Simulation summary

compound & case & functional & remark & initial-state ΔBE(Zn 1s) vs. the Zn mean in the defect-free film [eV] & initial-state Zn 1s core-level shift (CLS) from the same atom's binding energy in the pristine structure [eV] \\
\hline
InGaZnO$_{4}$ (amorphous) & Zn atom (bonded to 4 O and 1 H; to 5 O without the defect; 2.18 Å from the defect) at an O vacancy holding two H (charge 0; as two H on metals; the missing O was bonded to 1 In, 1 Ga and 1 Zn; nearest metals Ga at 1.9 Å, Zn at 2.3 Å, In at 2.5 Å, Ga at 2.8 Å and Ga at 3.1 Å) & r2SCAN & not checked against measurements; a learned potential made the glass; includes a lasting rearrangement of the glass; with the core hole its sign may differ & 0.44 & 0.32 \\
amorphous oxide with a metal composition of In:Ga:Zn = 5:1:6 & Zn atom (neighbours O at 2.00, 2.00, 2.02, 2.05 and 2.44 Å; nearest metal Zn at 2.90 Å; 2.25 Å from the defect) at an O vacancy (charge +2; the missing O was bonded to 2 In and 2 Zn; nearest metals Zn at 2.3 Å, In at 2.4 Å, Zn at 2.5 Å, In at 2.6 Å and Zn at 3.0 Å) & r2SCAN & not checked against measurements; a learned potential made the glass; without the cell's charged background, about 0.2 eV higher per unit of positive charge; with the core hole its sign may differ & 0.37 & 0.75 \\
amorphous In-Ga-Zn oxide (In:Ga:Zn = 1:1:4) & Zn atom (bonded to 4 O; 3.55 Å from the defect) at interstitial H (charge -1; as H on metal; nearest metals Ga at 1.6 Å, In at 2.2 Å, Zn at 2.5 Å, In at 3.4 Å and Ga at 3.5 Å) & r2SCAN & not checked against measurements; a learned potential made the glass; usually not the lowest form at this charge; includes a lasting rearrangement of the glass; without the cell's charged background, about 0.2 eV higher per unit of positive charge; with the core hole its sign may differ & 0.08 & 0.04 \\
amorphous In-Zn oxide (In:Zn = 1:3) & Zn atom (bonded to 4 O; 3.03 Å from the defect) at interstitial H (charge +1; as a hydroxyl; nearest metals Zn at 2.2 Å, Zn at 2.3 Å, In at 2.7 Å, In at 2.8 Å and Zn at 2.9 Å) & r2SCAN & not checked against measurements; a learned potential made the glass; without the cell's charged background, about 0.2 eV higher per unit of positive charge; with the core hole its sign may differ & -0.13 & 0.07 \\
amorphous In-Zn oxide (In:Zn = 1:2) & Zn atom (neighbours O at 1.92, 1.98 and 2.02 Å; H at 1.60 Å; nearest metal In at 2.85 Å; 1.6 Å from the defect) at interstitial H (charge -1; as H on metal; nearest metals Zn at 1.6 Å, In at 2.3 Å, In at 2.5 Å, Zn at 2.8 Å and In at 3.1 Å) & r2SCAN & not checked against measurements; a learned potential made the glass; the structure isn't a minimum in HSE06; usually not the lowest form at this charge; includes a lasting rearrangement of the glass; without the cell's charged background, about 0.2 eV higher per unit of positive charge; with the core hole its sign may differ & 0.71 & 0.52 \\
amorphous oxide with a metal composition of In:Ga:Zn = 2:1:1 & Zn atom (neighbours O at 1.94, 2.04 and 2.06 Å; H at 1.65 Å; nearest metal Zn at 2.82 Å; 1.65 Å from the defect) at an O vacancy holding one H (charge +1; as H on metal; the missing O was bonded to 2 In and 2 Zn; nearest metals Zn at 1.8 Å, Zn at 2.0 Å, In at 2.3 Å, In at 2.6 Å and Ga at 3.4 Å) & r2SCAN & not checked against measurements; a learned potential made the glass; without the cell's charged background, about 0.2 eV higher per unit of positive charge; with the core hole its sign may differ & 1.20 & 0.74 \\
amorphous oxide with a metal composition of In:Ga:Zn = 1:1:2 & Zn atom (bonded to 4 O; to 5 O without the defect; 2.41 Å from the defect) at an O vacancy holding one H (charge +1; as H on metal; the missing O was bonded to 1 In, 1 Ga and 2 Zn; nearest metals Zn at 1.9 Å, Ga at 1.9 Å, In at 2.2 Å, Zn at 2.4 Å and In at 3.4 Å) & r2SCAN & not checked against measurements; a learned potential made the glass; without the cell's charged background, about 0.2 eV higher per unit of positive charge; with the core hole its sign may differ & 0.13 & 0.30 \\
amorphous In-Zn oxide (In:Zn = 1:1) & Zn atom (bonded to 4 O; 3.75 Å from the defect) at an O vacancy (charge 0; the missing O was bonded to 1 In and 3 Zn; nearest metals In at 1.7 Å, Zn at 1.7 Å, Zn at 1.7 Å, Zn at 2.6 Å and Zn at 3.3 Å) & r2SCAN & not checked against measurements; a learned potential made the glass; with the core hole its sign may differ & -0.10 & 0.09 \\
amorphous In-Ga-Zn oxide (In:Ga:Zn = 1:3:2) & Zn atom (bonded to 3 O; 3.74 Å from the defect) at interstitial H (charge +1; as a hydroxyl; nearest metals Ga at 2.4 Å, Zn at 2.6 Å, In at 2.6 Å, Ga at 2.7 Å and Zn at 2.9 Å) & r2SCAN & not checked against measurements; a learned potential made the glass; without the cell's charged background, about 0.2 eV higher per unit of positive charge; with the core hole its sign may differ & 0.69 & 0.03 \\
amorphous oxide with a metal composition of In:Ga:Zn = 5:1:3 & Zn atom (bonded to 3 O and 1 H; to 4 O without the defect; 1.78 Å from the defect) at an O vacancy holding one H (charge -1; as H on metal; the missing O was bonded to 1 Ga and 2 Zn; nearest metals In at 1.6 Å, In at 1.8 Å, Zn at 1.9 Å, Zn at 3.5 Å and In at 3.6 Å) & r2SCAN & not checked against measurements; a learned potential made the glass; it may ionize in a larger cell; metals trap two of the electrons, and in HSE06 such forms are almost never as stable as charge +1; without the cell's charged background, about 0.2 eV higher per unit of positive charge; with the core hole its sign may differ & 0.60 & 0.75 \\
amorphous oxide with a metal composition of In:Ga:Zn = 1:3:6 & Zn atom (with a share of the trapped electrons; neighbours O at 1.98, 2.04 and 2.08 Å; nearest metal Zn at 2.71 Å; 1.64 Å from the defect) at an O vacancy (charge 0; the missing O was bonded to 1 In and 2 Zn; nearest metals Zn at 1.6 Å, Zn at 1.7 Å, In at 1.9 Å, Zn at 3.0 Å and Zn at 3.0 Å) & r2SCAN & not checked against measurements; a learned potential made the glass; with the core hole its sign may differ & 1.08 & 1.22 \\
amorphous oxide with a metal composition of In:Ga:Zn = 2:1:2 & Zn atom (bonded to 4 O; 3.95 Å from the defect) at an O vacancy (charge 0; the missing O was bonded to 1 In, 1 Ga and 1 Zn; nearest metals Ga at 1.6 Å, Zn at 1.6 Å, In at 2.0 Å, In at 3.5 Å and Ga at 3.6 Å) & r2SCAN & not checked against measurements; a learned potential made the glass; with the core hole its sign may differ & 0.22 & 0.12 \\
amorphous oxide with a metal composition of In:Ga:Zn = 4:1:1 & Zn atom (bonded to 5 O; to 4 O without the defect; 2.64 Å from the defect) at interstitial H (charge -1; as a hydroxyl; nearest metals In at 2.5 Å, Zn at 2.6 Å, In at 2.7 Å, In at 2.7 Å and In at 3.0 Å) & r2SCAN & not checked against measurements; a learned potential made the glass; it may ionize in a larger cell; metals trap two of the electrons, and in HSE06 such forms are almost never as stable as charge +1; without the cell's charged background, about 0.2 eV higher per unit of positive charge; with the core hole its sign may differ & -0.30 & -0.41 \\
amorphous oxide with a metal composition of In:Ga:Zn = 4:2:3 & Zn atom (bonded to 4 O; 3.44 Å from the defect) at interstitial H (charge +1; as a hydroxyl; nearest metals Zn at 2.5 Å, In at 2.6 Å, In at 2.9 Å, In at 3.1 Å and Ga at 3.2 Å) & r2SCAN & not checked against measurements; a learned potential made the glass; without the cell's charged background, about 0.2 eV higher per unit of positive charge; with the core hole its sign may differ & 0.38 & 0.10 \\
Ga-Zn-O in the amorphous phase (Ga:Zn at. ratio 1:1) & Zn atom (bonded to 4 O; 3.17 Å from the defect) at an O vacancy holding one H (charge -1; as H on metal; the missing O was bonded to 3 Ga; nearest metals Ga at 1.8 Å, Ga at 1.9 Å, Ga at 2.3 Å, Zn at 3.1 Å and Zn at 3.2 Å) & r2SCAN & not checked against measurements; a learned potential made the glass; metals trap two of the electrons, and in HSE06 such forms are almost never as stable as charge +1; without the cell's charged background, about 0.2 eV higher per unit of positive charge; with the core hole its sign may differ & 0.33 & -0.04 \\